Simulation summary

With DFT-PBEsol, we obtain for orthorhombic ordered In₀.₂Ga₀.₂Al₀.₆P (Imm2) (-2.4% biaxial strain in the (010) plane) a longest distance from In to its first shell of neighbours of 2.491 Å and a strain normal to the (010) plane of 1.731 %. Calculations on a free-standing 2D crystal of TiSeTe with DFT-PBEsol yield an energy of formation of -0.91 eV per atom.